First-principles data

At the r2SCAN meta-GGA level, Hg$_4$F$_9$ (P$\bar{4}$2m) shows a largest site-resolved magnetic moment of 0.39 μB, a saturation magnetization of 0.07 T, a spin polarization ratio at the Fermi energy (absolute value) of 100 % and a ferromagnetic stabilization energy relative to the lowest competing magnetic order of 33 meV per magnetic atom.